GaAlPAs (space group Pmm2), Hg substituting for Al, 1 in 8 | PBEsol (remark: doubtful) | substitution energy 1.94 eV
A15 V₃Ir (space group Pm3̄n, cubic), Sn_Ir defect, 1 in 8 | optB88-vdW (remark: doubtful: it includes the strain energy of another functional's geometry) | substitution energy 2.43 eV
alpha-TiAu, Pt_Ti defect, 1 in 16 | LDA (remark: doubtful: it includes the strain energy of another functional's geometry) | substitution energy 0.51 eV
CsInBr₃ (space group R3̄, rhombohedral), Ge_In defect (site 1 of 2), 1 in 6 | r²SCAN | substitution energy 1.52 eV
Ga₇N₃P₄ (space group Cm, monoclinic), Si_Ga defect (site 4 of 7), 1 in 21 | r2SCAN+rVV10 (remark: doubtful: it includes the strain energy of another functional's geometry) | substitution energy -0.07 eV
ferroelectric LiNbO₃, Au_Li defect, 1 in 8 | r²SCAN | substitution energy 5.74 eV
Ga₂Te₅ (space group I4/m, tetragonal), Pt_Ga defect, 1 in 8 | rev-vdW-DF2 (remark: doubtful: it includes the strain energy of another functional's geometry) | substitution energy 1.93 eV
InGa₂As₂Sb (space group I4̄m2, tetragonal), Mg_Ga defect, 1 in 10 | PET-OMat-S+D3(BJ) (machine-learned potential) | substitution energy 0.04 eV
Rb₂ZnTe₂ (space group Ibam, orthorhombic), Se_Te defect, 1 in 12 | PET-OMat-S+D3(BJ) (machine-learned potential) | substitution energy -0.40 eV
GaSH (space group P1), As substituting for S (site 1 of 2), 1 in 8 | BEEF-vdW (remark: doubtful: it includes the strain energy of another functional's geometry) | substitution energy 2.10 eV
FeIr₆Pt (space group P4/mmm, tetragonal), Ag_Ir defect (next to 2 Fe, 8 Ir and 2 Pt), 1 in 24 | r²SCAN | substitution energy 0.95 eV
MgCdZn₂S₄ (space group P3m1, trigonal), Al_Cd defect, 1 in 4 | PET-OMAD-S (machine-learned potential) | substitution energy -0.63 eV
Ti₆PdAu (space group Pm3̄, cubic), Cu_Pd defect, 1 in 4 | PET-OMat-S (machine-learned potential) | substitution energy 1.23 eV
Pb₃Cd₅S₆Te₂ (space group Cm, monoclinic), As_S defect (site 2 of 6), 1 in 12 | HSE06 (remark: doubtful: it includes the strain energy of another functional's geometry) | substitution energy 2.14 eV
Y₄BiAs₂Se (space group P2/m, monoclinic), Ta_Y defect (next to 3 As, 2 Bi and 1 Se), 1 in 16 | r2SCAN+SOC (remark: doubtful: it includes the strain energy of another functional's geometry) | substitution energy 3.97 eV
Ba4Al5 (space group P63/mmc), La substituting for Ba (10-fold site), 1 in 16 | MACE-MPA-0 (machine-learned potential) | substitution energy 0.09 eV
MgCdZnSe3 (space group P3m1), As substituting for Se (next to 1 Cd and 3 Mg), 1 in 12 | PET-OMat-S (machine-learned potential) | substitution energy 2.38 eV
Be₃CdZn₂Te₆ (space group P3m1, trigonal), Cl_Te defect (site 2 of 6), 1 in 24 | r²SCAN | substitution energy 0.77 eV
Mo₂S₃Te (space group Pmm2, orthorhombic), In_Mo defect (site 4 of 4), 1 in 8 | MACE-MPA-0 (machine-learned potential) (remark: doubtful: it includes the strain energy of another functional's geometry) | substitution energy 4.02 eV
Cs₂TaSI₅ (space group I4mm, tetragonal), P_S defect, 1 in 4 | PET-OMat-S+D3(BJ) (machine-learned potential) | substitution energy 2.73 eV
Y₅Ir₃ (space group P6₃/mcm, hexagonal), Hf_Y defect (14-fold site), 1 in 20 | MACE-MPA-0 (machine-learned potential) | substitution energy -0.06 eV
Ba4As2ClI (space group P2/m), Se substituting for Cl, 1 in 4 | r²SCAN | substitution energy 1.38 eV
TaIrSi (space group Pnma, orthorhombic), Sc_Ta defect, 1 in 8 | r²SCAN | substitution energy -0.91 eV
Co₃CuN (space group Pm3̄m, cubic), C_N defect, 1 in 8 | PET-OMat-S (machine-learned potential) | substitution energy 0.60 eV
IrRh₂Pt (space group P4/mmm, tetragonal), Mn_Rh defect, 1 in 16 | r²SCAN | substitution energy -1.07 eV
α-PbO2-type SnO2, Re substituting for Sn, 1 in 8 | AM05 (remark: doubtful: it includes the strain energy of another functional's geometry) | substitution energy 2.29 eV
Cu₉Sn₂Sb (space group C2/m, monoclinic), Ag_Cu defect (site 1 of 4), 1 in 36 | HSE06 | substitution energy 0.24 eV
Sc₂IrAl (space group Fm3̄m, cubic), Y_Sc defect, 1 in 16 | PBEsol | substitution energy 0.60 eV
SnTeS₄, Bi_Sn defect in a sheet, 1 in 12 | HSE06 (remark: doubtful: it includes the strain energy of another functional's geometry) | substitution energy 1.18 eV
Hf₂Ge (space group I4/mcm, tetragonal), Fe_Ge defect, 1 in 8 | HSE06 | substitution energy 4.28 eV
V₃W₅ (space group Im3̄m, cubic), Nb_W defect (next to 6 V and 2 W), 1 in 20 | MS0 (remark: doubtful: it includes the strain energy of another functional's geometry) | substitution energy 0.32 eV
Ca₂SCl₂ (space group R3̄m, rhombohedral), Se_S defect, 1 in 7 | r2SCAN+D3(BJ) | substitution energy 0.43 eV